DFT results

## orthorhombic Sc₆Ru₃Ir₂ in Immm
AM05 results
density of states within about 0.4 eV of the Fermi energy: 0.583 states/eV per atom

## tetragonal Zr₂Si (dizirconium silicide) in I4/mcm
rVV10 results
density of states within about 0.4 eV of the Fermi energy: 0.607 states/eV per atom

## hexagonal ScAuGa in P6̄m2, neutral Au(Sc) center (site 2 of 2), 36-atom cell
rev-vdW-DF2 results
density of states within about 0.4 eV of the Fermi energy: 0.506 states/eV per atom

## hexagonal Hf₁₀In₃Sb₃ in P6̄2m, Sn(In) center, 1 in 6
r²SCAN results
density of states within about 0.4 eV of the Fermi energy: 0.583 states/eV per atom

## tetragonal InBi (indium monobismuthide) in P4/nmm
PBEsol results
density of states within about 0.4 eV of the Fermi energy: 0.341 states/eV per atom

## tetragonal Hf₂Ni₉As in P4/mmm, P(As) center, 1 in 4
r²SCAN results
density of states within about 0.4 eV of the Fermi energy: 0.440 states/eV per atom

## gamma-Nb₄N₃ in I4/mmm, Ce(Nb) center (4-fold site), 25% Ce
optB88-vdW results
density of states within about 0.4 eV of the Fermi energy: 0.932 states/eV per atom

## tetragonal ordered YPt₂Ge₀.₅Si₁.₅ in P4̄m2, neutral v(Si) center (4-fold site), 30-atom cell
SCAN+rVV10 results
density of states within about 0.4 eV of the Fermi energy: 0.451 states/eV per atom